| crystal | space group | method | remark | largest atomic magnetic moment [μ_B] | μ0M [T] | min(E_non-FM) − EFM [meV per magnetic atom] |
|---|---|---|---|---|---|---|
| MnP₉F₂ | No. 164 | r2SCAN+rVV10 | the magnetic order is undecided | 4.24 | 0.25 | 0.0 |